Calculated properties

We ran r2SCAN meta-GGA on the $\mathrm{C_{i}}$ defect in Ge-I (most favourable atomic arrangement for each defect charge) and found that its lowest of the three principal elastic dipole components, charge +1, Fermi level pinned to the VBM (positive = lattice dilation) is -2.1 eV, its middle principal elastic dipole moment at charge +1, Fermi level at VBM (sign convention: positive expands the crystal) is 7.5 eV and its elastic dipole tensor, max. principal value (q = +1, E$_F$ at VBM, > 0 for expansion) is 14.7 eV.
When a self-supporting film (orientation (110), thickness 1.09 nm) of Ir in Fm-3m, #225 (number of atomic layers N = 8) is calculated with RPBE on rescaled r²SCAN geometries (remark: not checked against measurements), the excess energy with respect to bulk at 0 K is 0.432 eV/atom and the surface excess energy based on nominal area at 0 K is 2.59 J m-2.
We ran r²SCAN+rVV10 on a 3-atom Mo cluster on the bare (001) surface of tetragonal, β-Mo$_2$N-type W$_2$N (lowest-energy isomer identified, without surface reaction) (remark: this method missed its lab check; rests on an intact structure that is metastable against reacting with the surface; the slab's magnetism may be an artefact; the surface is metastable, as it has a lower form) and found that its −E$_{form}$ per atom of the adsorbed cluster, relative to isolated adatoms (positive = stable) is 0.54 eV, its energy cost of splitting off one atom as an isolated adatom is 1.16 eV, its ΔE per atom relative to bulk metal is 1.28 eV and its cluster binding energy per atom with respect to atoms in vacuum (> 0 if bound) is 4.71 eV.
When the aqueous cleavage of the Si-N bond of Si(NHSiH3)2(OH)-NHSiH3 (a cluster model of silicon nitride) by water (helped by NH4⁺) (3 extra explicit H2O, [etchant] = 1 M, associative pathway) is calculated with r²SCAN-D4/SMD//B3LYP-D4 (remark: this method missed its lab check), the Gibbs free energy of association of the separated reactants into the reactant complex at 25 °C is 18.5 kJ/mol, the ΔG‡(TS1) vs. separated reactants (Si–O formation + H transfer, 25 °C) is 86.4 kJ/mol, the free-energy difference at 25 °C (first intermediate, an adduct, minus separated reactants) is 33.4 kJ/mol, the second-intermediate free energy referenced to the free reactants (adduct, 25 °C) is 30.5 kJ/mol and the ΔG of the product complex vs. separated reactants (25 °C) is -15.8 kJ/mol.
When a surface Al atom (bonded to 4 N, and to Al of the adsorbate; 1.1 Å below the adsorbate-free surface's top heavy atom) beside intact adsorbed AlCl3 on bare AlN(10-10) (coverage 1.08 per nm²) is calculated with r²SCAN ΔSCF on r²SCAN+rVV10 geometries (remark: its lab check passed, but had no case like this; its calibration, in a metal, may not carry over; at best metastable, as a reacted form is lower), the binding energy E$_b$ of the aluminum 2p3/2 level with respect to the vacuum level of the surface without adsorbates (calibrated to one measured line) is 77.61 eV.
We ran r²SCAN with a full core hole on an O atom (neighbours In at 2.02 Å (which has 5 O), In at 2.15 Å (6 O), In at 2.17 Å (5 O)) in In$_2$O$_3$ in the amorphous state (melt-quench model no. 2, without defects, 1 eV smearing, energy calibration from the experimental ZnO peak position) (remark: such values missed their lab check; a learned potential made the glass) and found that its onset energy of the oxygen K-edge NEXAFS spectrum at the 0.25 Mb level is 531.20 eV, its O K-edge absorption centroid position in the 528–548 eV window is 538.15 eV, its O K-edge NEXAFS peak position (1st of 3) is 533.4 eV, its position of the 2nd of 3 oxygen K-edge absorption peaks is 537.4 eV and its O K-edge XAS peak energy E$_{peak}$ (3rd of 3) is 539.8 eV.
When the aqueous oxidation of the Si-Si bond of Si(BH3⁻)(SiH3)(OH)-SiH3 (a cluster model of silicon with boron) by peracetic acid (+3 explicit H2O, 1 M etchant, 1-step oxidation) is calculated with LC-ωPBE-D3(BJ)/SMD//B3LYP-D4 (remark: this method missed its lab check; the change with temperature is unreliable), the log10(k$_{Eyring}$/s⁻¹) per bond at 80 °C with 1 mol/L etchant is -8.1.
When the band of the rock of SiH3 bonded to Si (2 modes per cell) at the reacting site before the step SiH3* → SiH* + H2(g) (at two bonded surface atoms (Si-SiH3 and Si-H)) on otherwise H-passivated (110) surface of Si (simulation cell of 1.3 nm²) is calculated with r²SCAN+rVV10, the lowest harmonic normal-mode frequency within the band is 519 cm-1 and the highest harmonic frequency in the band is 529 cm-1.
We ran harmonic transition-state theory on optB88-vdW//rev-vdW-DF2 on the reaction CH3NH* → CH3N* + H* on Si-terminated MnP-type RhSi(011) (axes b < a < c) (remark: the same calculation in rev-vdW-DF2 missed its lab check on barriers) and found that its log10 of the forward rate constant in s⁻¹ at 200 °C is -4.1, its log10 of the forward rate constant in s⁻¹ at 300 °C is -1.3, its log10 of the forward rate constant in s⁻¹ at 400 °C is 0.8 and its log10 of the reverse reaction rate per site in s⁻¹ at unit coverages and 300 °C is 8.1.
When an O vacancy with one H inside, in amorphous InZnO (cation ratio In:Zn = 2:1) is calculated with HISS (remark: a learned potential made the glass; not checked against measurements), the SD over sites of the vacancy-filling reaction energy per H atom, H$_2$ gas as source, charge 0 before and +1 after filling, E$_F$ = E$_{CBM}$ is 0.55 eV and the SD over sites of the vacancy-filling reaction energy per H atom, H$_2$ gas as source, charge +2 before and +1 after filling, E$_F$ = E$_{CBM}$ is 0.54 eV.
We ran r²SCAN ΔSCF on r²SCAN+rVV10 geometries on an O atom (bonded to C, and to 2 Mo of the surface) of intact adsorbed acetone on Mo(110) surface with a 1/2 ML (2×1) oxygen overlayer in threefold sites (at a coverage of 0.89/nm²) (remark: not checked against measurements) and found that its core-level O 1s binding-energy shift (relative to O bonded to C in gaseous acetone, after adding the adsorbate-free surface's work function) is -0.02 eV, its initial-state part of the O 1s shift (relative to O bonded to C in gaseous acetone, after adding the adsorbate-free surface's work function) is 3.65 eV and its final-state (screening) part of the O 1s shift (relative to O bonded to C in gaseous acetone, after adding the adsorbate-free surface's work function) is -3.67 eV.
When the coincidence interface of Mo(110) with O-terminated α-quartz SiO2(0001) (surface cell ratio 17:6, misorientation 4.7°, ε1 = -0.9% and ε2 = -4.3% in SiO$_2$) is calculated with GGA-PBEsol (remark: the same calculation in r2SCAN missed its lab check; an idealized interface; the partner is strained, as a thick film wouldn't be; the partner has distorted; the bare oxygen-rich face may have a lower form), the interfacial work of adhesion is 5.83 J m-2 and the separation energy of the interface, with interfacial atoms staying on their original sides is 5.93 J m-2.
When Au on Si's site in alpha-quartz SiO2 in P3221 (net spin 1 μB at charge -2 and 0 μB at charge -3, in a metastable form at charge -2) is calculated with HISS (remark: an unsure charge correction; one vibration describes it poorly; such barriers missed their lab check, and real ones can be far lower), the classical electron trapping barrier from configuration-coordinate potential energy curves, defect charge -2 before capture is 0.01 eV and the Marcus activation energy for electron capture by the defect in charge state -2 is 0.00 eV.
When W diffusing by the vacancy mechanism in CoSi$_2$ in Fm-3m, #225 (substitutional on the Co site, paired with a Co vacancy, chemical potentials limited by the elemental phases or spontaneous vacancy formation, competing compounds neglected) is calculated with r2SCAN meta-GGA (remark: this method missed its lab check; an upper bound; a lower path may be missing; diffusion in real samples may be far faster), the E$_a$ for diffusion, equilibrium c$_v$, Co-rich is 3.61 eV and the E$_a$ for diffusion, equilibrium c$_v$, Si-rich is 2.38 eV.
We ran HISS on a Si dangling bond (backed by three Si, a centre of the Pb family) with P in place of the Si near the interface of structural model 3 of the Si(001)/SiO$_2$ interface (0.9 Å deep in Si, measured from interface 1) (remark: one site in one model; not checked against measurements) and found that its passivation reaction energy (negative if exothermic) exchanging atoms with black P and Si (Fermi level at mid-gap of Si) is -1.69 eV.
When the gas-phase reaction In(NEt2)3 → In(NEt2)2 + NEt2 is calculated with CCSD(T)//PBE0-D3(BJ) (remark: not checked against measurements), the bond dissociation enthalpy at 298 K is 238.9 kJ/mol.
When Ge–O bond cleavage in Ge(OH)$_2$F-OGe(OH)$_3$ (a cluster model of GeO$_2$) by HF in aqueous solution (3 extra explicit H2O, [etchant] = 1 M, associative pathway) is calculated with LC-ωPBE-D3(BJ)/SMD//B3LYP-D4 (remark: this method missed its lab check), the G$_{rel}$ of the 4th intermediate (adduct, 25 °C, separated reactants as reference) is 22.4 kJ/mol, the Gibbs free energy of the fifth intermediate (adduct) relative to the separated reactants at 25 °C is 22.0 kJ/mol, the ΔG(TS6, Ge–O cleavage) vs. separated reactants at 25 °C is 24.7 kJ/mol and the ΔG of the product complex vs. separated reactants (25 °C) is 5.0 kJ/mol.
We ran r²SCAN+rVV10 on Zn/Nb co-doped rocksalt GaN with 16.7% Zn and 8.33% Nb on the cation sites (zero stress, one Ga$_{36}$Zn$_8$Nb$_4$N$_{48}$ special quasirandom structure (SQS)) and found that its average volume per cation is 19.34 Å^3.
When the aqueous cleavage of the Si-Si bond of Si(SiH3)(OH)2-SiH3 (a cluster model of silicon) by water (3 further explicit waters, in pure water, direct path with no adduct) is calculated with r²SCAN-D4/SMD//B3LYP-D4 (remark: this method missed its lab check; the change with temperature is unreliable), the log10 of the Eyring rate constant per bond (s⁻¹) in pure water at 80 °C is -0.1 and the log10 of the Eyring rate constant per bond (s⁻¹) in pure water at 160 °C is 0.7.
When a pair of neutral As and Te atoms in vacuum (lowest state identified, atoms colliding head-on, vs. initial relative kinetic energy) is calculated with scalar-relativistic Hartree-Fock (remark: not checked against measurements), the internuclear separation at closest approach for E = 1 eV is 2.037 Å, the internuclear separation at closest approach for E = 3 eV is 1.917 Å, the internuclear separation at closest approach for E = 10 eV is 1.708 Å, the internuclear separation at closest approach for E = 30 eV is 1.465 Å, the internuclear separation at closest approach for E = 100 eV is 1.164 Å and the internuclear separation at closest approach for E = 300 eV is 0.912 Å.
When a surface Al atom (bonded to 6 Ni and 4 Al, and to F of the adsorbate; 0.1 Å above the adsorbate-free surface's top heavy atom; one of 2 alike) beside reacted XeF2 (split into Xe (with no bond to the surface) and 2 × F (on Al)) on bare NiAl(110) (coverage 1.08 per nm²) is calculated with r²SCAN ΔSCF on r²SCAN+rVV10 geometries (remark: its lab check passed, but had no case like this; other products may be lower), the Al 2p3/2 core-level shift with respect to the substrate line is 0.51 eV, the initial-state contribution to the substrate-referenced aluminum 2p3/2 binding-energy shift is 0.68 eV and the screening component of the substrate-referenced aluminum 2p3/2 binding-energy shift is -0.17 eV.
We ran r2SCAN meta-GGA on wurtzite AlN co-doped with Be (8.33% of cation sites) and Si (8.33% of cation sites) (zero stress, one Al$_{40}$Be$_4$Si$_4$N$_{48}$ special quasirandom structure (SQS)) (remark: the same calculation in r2SCAN+rVV10 missed its lab check) and found that its k_t² is 5.4 %.
We ran PBEsol with a finer k-mesh on r²SCAN+rVV10 geometries on the TiB$_2$/o-Hf$_{0.5}$Zr$_{0.5}$O$_2$/TiB$_2$ stack in short circuit ((001)-oriented Pca2_1 film, B-terminated (0001) electrodes) (8-cation-layer film, cation-ordered, TiB$_2$ electrodes (AlB$_2$ structure) strained to the film's lattice, monodomain, sharp interfaces, polarization referenced to the cubic fluorite phase) (remark: the same calculation in HSE06 missed its lab check) and found that its Schottky barrier for electrons Φ$_{Bn}$ (P away from the contact) is 1.83 eV, its electron Schottky barrier height with polarization pointing toward the interface is 2.43 eV, its hole Schottky barrier height with polarization pointing away from the interface is 2.27 eV and its Schottky barrier for holes Φ$_{Bp}$ (P toward the contact) is 1.67 eV.
When the $\mathrm{Y_{C}}$ defect in 4H-SiC (4H phase, Y displaced from the quasi-cubic C site on relaxation, +2 charge state with 1 unpaired spin) is calculated with GGA-PBEsol (remark: from a small supercell, whose images affect the defect strongly), the shortest Y–Si distance among the neighbors of Y and of its initial site is 2.36 Å, the Y–Si stretching force constant for the nearest Si among the neighbors of Y and of its initial site is 14.6 eV/Å², the interatomic distance from Y to its 2nd nearest Si among the neighbours of Y and of its original site is 2.37 Å, the Y–Si bond-stretching force constant k (2nd closest Si among the neighbours of Y and of its original site) is 16.9 eV/Å², the yttrium–carbon separation (2 closest C atoms neighbouring Y or its initial position) is 2.45 Å and the longitudinal force constant between Y and each of the 2 nearest C atoms neighboring it or its starting site is 5.2 eV/Å².
We ran HSE06 on r²SCAN geometries on an In atom (neighbours O at 2.10, 2.10, 2.12, 2.19 and 2.23 Å; nearest metal Zn at 2.98 Å; 3.66 Å from the defect) at an O vacancy holding one H (charge 0; as H on metal; the missing O was bonded to 1 In, 1 Ga and 1 Zn; nearest metals Zn at 1.9 Å, In at 2.3 Å, Ga at 3.2 Å, In at 3.7 Å and In at 3.8 Å) in InGaZnO$_4$ (amorphous, low density, 5.24 g/cm³) (remark: a learned potential made the glass; it may ionize in a larger cell; this form is never the stable one in HSE06) and found that its atomic s spin population ρ$_s$ in the PAW sphere is 0.018 electrons, its p contribution to the atom's net spin in its projector augmented-wave (PAW) sphere is 0.004 electrons and its local d spin magnetization in the PAW sphere is 0.000 electrons.
When the reaction N-H* + HfCl4 → N-HfCl3* + HCl on β-Si$_3$N$_4$(0001) with 6.0 OH/nm² and 6.0 NH/nm² (10 Pa gas pressure, 1.50 nm² cell) is calculated with transition-state theory on r²SCAN+rVV10 (remark: this method missed its lab check on sticking probabilities; a higher saddle may lie on the way; a lower path may exist; includes a surface proton's move; other bonds change too; the slab has a lower form; with estimated vibrations), the log10 of net reaction events per site per second at 150 °C, disregarding competing reactions is -17.6, the log10 of net reaction events per site per second at 250 °C, disregarding competing reactions is -12.1, the log10 of net reaction events per site per second at 350 °C, disregarding competing reactions is -9.9 and the log10 of net reaction events per site per second at 450 °C, disregarding competing reactions is -8.6.
We ran rev-vdW-DF2 on r²SCAN+rVV10 geometries on one Al atom adsorbed on 6% biaxially tensile-strained free-standing pristine monolayer 1H-MoS$_2$ (remark: not checked against measurements) and found that its out-of-plane migration barrier through the layer from the landing site is 1.75 eV.
We ran r²SCAN-D4//ωB97X-D3(BJ) on the gas-phase dissociative ionization e⁻ + Ru(allyl)Cl(CO)3 → Ru(allyl)Cl(CO)2 + CO⁺ + 2 e⁻ (remark: not checked against measurements) and found that its minimum energy thermochemically required for the reaction at 0 K is 15.46 eV.
We ran DFT-LDA on silicon-substituted tetragonal HfO$_2$ (P42/nmc) with a cation doping level of 12.5% and sequential dopant filling of adjacent cation layers parallel to (100) of the ferroelectric phase (unstrained Hf$_{28}$Si$_4$O$_{64}$ supercell) (remark: the same calculation in r2SCAN+rVV10 missed its lab check; the tetragonal cell is distorted, and is tetragonal only on average) and found that its average low-frequency dielectric constant at constant strain is 24.8, its smallest principal component of the clamped static dielectric tensor is 17.7, its middle eigenvalue of the static dielectric tensor at fixed strain is 28.0 and its maximum principal value of the clamped static dielectric tensor (constant strain) is 28.9.
When YNiGe$_2$ in Cmcm, #63 (r2SCAN-relaxed structure, a < c < b) is calculated with PBEsol + Boltzmann transport with a constant mean free path (remark: the same calculation in r2SCAN missed its lab check; a component's sign depends on the scattering that is assumed), the ordinary Hall effect (OHE) coefficient in a weak a-axis magnetic field at 295 K (negative for electrons) is 5.26 ×10⁻¹⁰ m³/C, the ordinary R$_H$ (B ∥ b, B → 0, 295 K) is 2.00 ×10⁻¹⁰ m³/C, the low-field ordinary Hall coeff. (295 K, B ∥ c, n-type negative) is 0.180 ×10⁻¹⁰ m³/C and the direction-averaged ordinary low-field Hall coefficient R$_H$ at 295 K (negative for electrons) is 2.48 ×10⁻¹⁰ m³/C.
When an S atom (bonded to 2 H, and to 2 Ru of the surface) of intact adsorbed H2S on clean (110)-oriented RuAl surface (at a coverage of 1.00/nm²) is calculated with r²SCAN ΔSCF on r²SCAN+rVV10 geometries (remark: its lab check passed, but had no case like this; at best metastable, as a reacted form is lower), the BE(S 2p3/2) relative to the Fermi edge with single-line experimental calibration is 164.29 eV.
We ran r2SCAN meta-GGA on 3C-SiC (space group F-43m) doped with 3.0×10²¹ cm⁻³ In occupying 6.25% of the Si sites (neutral dopants on a regular lattice, r2SCAN cell of the dopant-free crystal, SOC off) (remark: not checked against measurements) and found that its E$_{VBM}$ − E$_F$ (pristine host, rigid bands, equal hole concentration) is 0.263 eV and its rigid-band density of states at the Fermi level of the undoped host at the same hole concentration is 1.6e+22 per eV per cm³.